Simulation summary

Crystal; Space group; Case; Theory; Remark; Result
ordered InP₀.₅Sb₀.₅; P-4m2; -; PBEsol; -; V/N 29.8 Å3/atom
ZrTiNbN₃(010); Imm2; 6.6 Å film; PBEsol; -; average DOS within approximately ±0.2 eV of the Fermi level 0.362 states/eV per atom
Ga₃PAsSb(11-20); P3m1; 4.1 Å film; PBE; -; electron affinity (EA) 3.49 eV
BeZnSeTe; P3m1; -; PBEsol; -; "cell length a 3.959 angstrom; lattice parameter c 6.588 angstrom; mass density 5.216 g/cm^3; average nearest-neighbor distance ⟨dNN⟩ 2.398 angstrom; average distance between Te and its 4 nearest neighbours 2.515 angstrom"
L12 Fe3Pt; Pm-3m; (111) surface, 8.5 Å film; PBEsol; -; "average nearest-neighbor distance ⟨dNN⟩ 2.582 angstrom; film thickness measured between the outermost atomic centers 6.383 angstrom; shortest nearest-neighbor distance 2.558 angstrom"
ordered Sc₀.₅Al₀.₅N; Cm; Si_Al center (site 1 of 2), 1 in 9; LAK; doubtful: it includes the strain energy of another functional's geometry; ΔE_sub 1.44 eV
YSc3Al2N6; P3m1; neutral Y vacancy, 48-atom cell; r2SCAN; -; "average nearest-neighbor outward relaxation at the defect site 0.090 angstrom; largest atomic shift in the host crystal 0.107 angstrom"
Mo₄IrPt₃; Pmm2; Ta_Mo center (site 4 of 4), 25% Ta; LDA; -; "cell length a 2.737 angstrom; b-axis lattice constant 4.452 angstrom; lattice parameter c 9.761 angstrom; average distance from the dopant site to its 12 nearest neighbors 2.769 angstrom; change in average atomic volume 1.757 %"
MnFe₂Co; P3m1; -; PBEsol; without LO-TO splitting; highest Γ-point phonon frequency 331 cm-1
VS₂; -; Bi_V center in a sheet, 1 in 12; r2SCAN; -; work function Φ 5.68 eV
Au2ZnSiO4; P-3m1; neutral O vacancy (3-fold site), 32-atom cell, from the pure elements; PBE+D3; doubtful: it includes the strain energy of another functional's geometry; formation energy E_f 6.18 eV
Pt₃Al(111); Pm-3m; 8.9 Å film; SevenNet-0 (machine-learned potential); -; surface energy σ 1.30 J/m2